Within PBE, schafarzikite-type CoSb$_2$O$_4$ is found to have a crystallographic density D$_x$ of 5.525 g cm⁻³, an average nearest-neighbor distance of 2.004 Å, a length of lattice vector a of 8.610 Å, a c of 5.943 Å and a mean bond length between the Co site and its 6 nearest neighbours of 2.104 Å. In the lab, it shows a = 8.51, c = 5.92 Å (PbPb2O4 type). Ni$_2$Pd (P-3m1, no. 164) was studied in PBEsol, where its net spin moment equals 0.56 μB/atom. Within PBE, TiMg (P4/mmm, no. 123) is found to have a volume per atom of 19.5 Å3/atom. PbSnSe2 (R-3m) was studied in PBE, where its length of lattice vector a equals 4.342 Å, its c equals 21.29 Å, its crystallographic density D$_x$ equals 6.936 g cm⁻³ and its average nearest-neighbor distance equals 3.055 Å.